{"compound": "monoclinic hafnium oxide", "space_group": "P2_1/c", "system": "P_O, 3-coordinate O site, mean O–Hf bond length 2.08 Å, spin-only moments 1 μB (charge +6) and 0 μB (charge +5), charge +5 in a higher-lying local minimum", "method": "HISS", "remark": "it has rearranged away from the named sites; one charge is never the lowest (negative U); an unsure charge correction; one vibration describes it poorly; such values missed their lab check", "Huang–Rhys factor in charge state +6, starting from the geometry of charge state +5": 53, "effective vibrational energy ħΩ of the charge +6 state along the +6/+5 configuration coordinate [meV]": 43, "Huang–Rhys factor in charge state +5, starting from the geometry of charge state +6": 77, "effective vibrational energy ħΩ of the charge +5 state along the +6/+5 configuration coordinate [meV]": 29, "spectral width of the emission at T = 0 K (e⁻ capture, initial q = +6) [eV]": 0.44}
{"compound": "Al solute at the Σ13 (510)/[001] symmetrical tilt grain boundary of bcc Mo", "system": "substituted for the most compressed Mo atom, one solute atom per 0.76 nm² of grain boundary", "method": "r2SCAN", "remark": "this method missed its lab check", "impurity segregation energy with respect to the substitutional position in bulk Mo (negative = attractive) [eV]": -0.21}
{"compound": "low-density a-InGaZnO4 model with ρ = 5.53 g·cm⁻³", "system": "O atom (neighbours Ga at 1.85 Å (which has 4 O), Zn at 2.04 Å (5 O), In at 2.10 Å (6 O); 3.09 Å from the defect) at an O vacancy holding one H (charge -1; as H on metal; the missing O was bonded to 2 In, 1 Ga and 1 Zn; nearest metals Zn at 1.6 Å, In at 2.0 Å, In at 2.7 Å, Ga at 3.3 Å and Zn at 3.4 Å)", "method": "HSE06 on r²SCAN geometries", "remark": "such values missed their lab check; a learned potential made the glass; metals trap two of the electrons, and in HSE06 such forms are almost never as stable as charge +1; includes a lasting rearrangement of the glass", "¹⁷O QCC (C_Q) [MHz]": 4.12, "asymmetry parameter of the nuclear quadrupole interaction": 0.56}
{"compound": "wurtzite GaN", "space_group": "P63mc", "system": "B on Ga's site next to B on Ga's site, charge +1, spin 1/2, about C1 symmetry, nucleus: Ga with 4 N at 1.94 to 2.00 Å, 3.26 Å from the atom with the most spin", "method": "PBEsol on HSE06 geometries", "⁶⁹Ga quadrupolar coupling constant CQ [MHz]": 7.35, "Voronoi spin population of the atom [electrons]": -0.001}
{"compound": "Si(100)-(2×1), with one H on each dimer atom", "system": "O atom (in CH3O2; bonded to H and C) of reacted HCOOH (turned into CH3O2 (with H from the slab, on Si)), coverage 0.85 per nm²", "method": "PBEsol ΔSCF on r²SCAN+rVV10 geometries", "remark": "other products may be lower", "O 1s BE (vs. E_vac of the adsorbate-free surface, one-point calibration to experiment) [eV]": 537.58}
{"compound": "electron-impact ion-pair formation from gas-phase CrF4 giving CrF3⁺ and F⁻", "method": "PBE0-D3(BJ)//ωB97X-D3(BJ)", "remark": "not checked against measurements", "thermodynamic energy threshold E_thr at 0 K [eV]": 11.86}
{"compound": "layered hexagonal (held flat) Al0.75Sc0.25N with Lu on 12.5% of the cation sites", "system": "stress-free, one quasi-random Al30Sc12Lu6N48 cell", "method": "HSE06 on r²SCAN+rVV10 geometries", "remark": "this method missed its lab check", "calculated band gap (counting any defect levels) [eV]": 2.70}
{"compound": "amorphous SiO2 with 4.1 OH per nm²", "system": "reaction O-H* + Hf(NMe2)4 → O-Hf(NMe2)3* + HNMe2 (Hf(NMe2)4 = tetrakis(dimethylamido)hafnium) at a full inhibitor layer of butylphosphonic acid (bound by BuPO3H2 + OH* → PC4H10O3* + H2O; 3.4 per nm²), less one molecule per cell,, 1.45 nm² cell", "method": "HSE06-D3(BJ)//r²SCAN+rVV10", "remark": "not checked against measurements; one patch of a glass that a learned potential made; the slab has a lower form", "reaction energy to the adsorbed products, relative to the separated reactants [eV]": -1.04}